Computed values

At the DFT (r2SCAN) level, orthorhombic VGa2 (Fddd) shows a N(E) within ~0.4 eV of EF of 0.654 states/eV per atom.

At the hybrid DFT (HSE06) level, a neutral Al vacancy in LuAlSi (Cmcm) (36-atom cell) shows a N(E) within ~0.4 eV of EF of 0.268 states/eV per atom.

At the DFT (PBEsol) level, neutral Ti on the Mo site in rhombohedral Ti3MoC4 (R-3m) (32 atoms per supercell) shows a N(E) within ~0.4 eV of EF of 0.270 states/eV per atom.

At the DFT (r2SCAN) level, rhombohedral Rb2LiVCl6 (R-3m) (remark: doubtful) shows a N(E) within ~0.4 eV of EF of 0.200 states/eV per atom.

According to DFT (r2SCAN), a Co atom occupying a Ru lattice site in monoclinic RuIr2Cu2Al4 (C2) (1 out of 4) has a N(E) within ~0.4 eV of EF of 0.578 states/eV per atom, a spin polarization ratio near the Fermi energy of -8.85 %, a total spin magnetic moment of the cell of 3.797 Bohr magnetons and a highest spin magnetic moment among all atomic sites of 1.677 Bohr magnetons.

At the DFT-LDA level, a neutral vacant Ba site (site 2 of 2) in rhombohedral Ba2NiCu (R3m) (28 atoms per supercell) shows a N(E) within ~0.4 eV of EF of 0.832 states/eV per atom.

According to r2SCAN+D3(BJ)-ATM, a Cd atom occupying an In lattice site in orthorhombic Zr4InN2 (Cmcm) (1 out of 4) has a N(E) within ~0.4 eV of EF of 0.362 states/eV per atom.

At the HSE12s level, a neutral vacant Ge site in orthorhombic Ti3TaGe2Si6 (C222) (24 atoms per supercell) shows a N(E) within ~0.4 eV of EF of 0.330 states/eV per atom.

According to DFT (PBEsol), tetragonal Hf3FeRh2 (P4/mmm) has a N(E) within ~0.4 eV of EF of 0.753 states/eV per atom, a spin polarization ratio near the Fermi energy of 14.37 % and a highest spin magnetic moment among all atomic sites of 0.959 Bohr magnetons.

According to AM05, tetragonal SrRhGeSi2 (I4mm) has a N(E) within ~0.4 eV of EF of 0.378 states/eV per atom.

According to DFT (r2SCAN), an Y atom occupying a Sr lattice site in cubic SrCa3Mg (Pm-3m) (1 out of 6) has a N(E) within ~0.4 eV of EF of 1.002 states/eV per atom.

According to r2SCAN+SOC, a Pb atom occupying a Si lattice site (site 1 of 3) in tetragonal Ba2MgZn3Si4 (P-4m2) (doped with 12.5% lead) (remark: doubtful) has a N(E) within ~0.4 eV of EF of 0.265 states/eV per atom.

According to DFT (r2SCAN), Cd substituting for Ag in Pd5AgSi (P4/mmm) (1 in 4) has a N(E) within ~0.4 eV of EF of 0.452 states/eV per atom.

At the DFT (r2SCAN) level, neutral Ag on the Zn site (site 1 of 2) in tetragonal Pt12AgZn3 (P4/mmm) (32 atoms per supercell) shows a N(E) within ~0.4 eV of EF of 0.751 states/eV per atom.

According to DFT (r2SCAN), orthorhombic BaNi2Ga2 (Cmcm) has a N(E) within ~0.4 eV of EF of 0.598 states/eV per atom.

At the HISS level, Au12Ge (Im-3) shows a N(E) within ~0.4 eV of EF of 0.264 states/eV per atom.

At the DFT (r2SCAN) level, a Nb atom occupying a Ta lattice site in tetragonal TaW (P4/nmm) (1 out of 16) shows a N(E) within ~0.4 eV of EF of 0.707 states/eV per atom.

At the HSE06+D3(BJ) level, a neutral vacant S site (site 6 of 8) in trigonal W2TiMoS8 (P3m1) (48 atoms per supercell) shows a N(E) within ~0.4 eV of EF of 0.098 states/eV per atom.

According to MS2, cubic perovskite strontium ferrate(IV) has a N(E) within ~0.4 eV of EF of 0.224 states/eV per atom, a spin polarization ratio near the Fermi energy of -30.63 % and a highest spin magnetic moment among all atomic sites of 2.963 Bohr magnetons. In experiments on SrFeO3 (Pm-3m), the ordered moment is 2.7 μB (cubic perovskite, for Fe, spiral order, near-stoichiometric oxygen).

According to DFT (r2SCAN), triclinic RuCo3Ni2Cu2 (P-1) has a N(E) within ~0.4 eV of EF of 0.847 states/eV per atom, a spin polarization ratio near the Fermi energy of -52.50 %, a highest spin magnetic moment among all atomic sites of 2.042 Bohr magnetons and a formation energy referenced to the Immm phases of RuNi5Cu2 and RuCo5Cu2 of 9.503 meV/atom.

According to r2SCAN-L, an Ag atom occupying an Au lattice site in tetragonal Nb3Au2 (I4/mmm) (1 out of 10) has a N(E) within ~0.4 eV of EF of 0.661 states/eV per atom.

At the optB88-vdW level, monoclinic Zr2TiRuN4 (P2_1/m) shows a N(E) within ~0.4 eV of EF of 0.276 states/eV per atom.

At the DFT-LDA level, NbO-type molybdenum mononitride shows a N(E) within ~0.4 eV of EF of 0.364 states/eV per atom.

According to DFT (r2SCAN), Sn substituting for Ni in ZrNi2Si2 (I4/mmm) (1 in 10) has a N(E) within ~0.4 eV of EF of 0.426 states/eV per atom.

According to rev-vdW-DF2, orthorhombic ScZr2Al3 (Imma) has a N(E) within ~0.4 eV of EF of 0.768 states/eV per atom.

At the hybrid DFT (HSE06) level, a Cs atom occupying a Ra lattice site in monoclinic RaAs3 (C2/m) (1 out of 8) shows a N(E) within ~0.4 eV of EF of 0.099 states/eV per atom.

According to hybrid DFT (HSE06), a neutral Y vacancy in La3YSb4 (Cmmm) (32-atom cell) has a N(E) within ~0.4 eV of EF of 0.341 states/eV per atom.

At the DFT-LDA level, cubic copper thiophosphate (P-43m) shows a N(E) within ~0.4 eV of EF of 0.211 states/eV per atom.

At the vdW-DF2 level, TaMo15 (Pm-3m) shows a N(E) within ~0.4 eV of EF of 0.630 states/eV per atom.

According to HISS, a neutral vacant Mo site (next to 8 Mo) in tetragonal TiTa2Mo5 (I4/mmm) (32 atoms per supercell) has a N(E) within ~0.4 eV of EF of 0.685 states/eV per atom.

According to DFT-LDA, neutral Zr on the Mg site in cubic MgZrPdZn (F-43m) (32 atoms per supercell) (remark: doubtful: the average over energy may be far from the value at the Fermi level itself, and can even change the other way) has a N(E) within ~0.4 eV of EF of 0.512 states/eV per atom.

At the hybrid DFT (HSE06) level, monoclinic La3Zn8In3 (C2/m) shows a N(E) within ~0.4 eV of EF of 0.426 states/eV per atom.